Calculated properties

| formula | symmetry | case | functional | remark | E_vac − EF [eV] |
|---|---|---|---|---|---|
| AlB2-type magnesium diboride | P6/mmm | (10-11) facet, thickness t = 12.7 Å | DFT-LDA | - | 3.86 |
| AuAsTe | C2/m | (001) facet, thickness t = 13.1 Å | GGA-PBEsol | - | 4.54 |
| NiWP₂ | P6₃/mmc | (10-10) facet, thickness t = 5.7 Å | GGA-PBEsol | - | 4.95 |
| Sc₆S₅ | C2/m | (110) facet, thickness t = 10.3 Å | DFT-LDA | - | 3.09 |
| plutonium monotelluride | Fm-3m | (110) facet, thickness t = 6.5 Å | HSEsol | doubtful: this k-mesh is coarse for a metal | 2.98 |
| trinickel phosphide | - | (001) film, roughly 10 Å in thickness, outermost Ni sites occupied by Co | GGA-PBEsol | - | 4.03 |
| Ti₂NbSb | - | (110) film, around 10 Å in thickness, indices relative to the ordered structure's axes, outermost Sb exchanged for As | r²SCAN | - | 4.13 |
| RuCoNi | I4mm | (110) facet, thickness t = 10.8 Å | r2SCAN+rVV10 | - | 4.71 |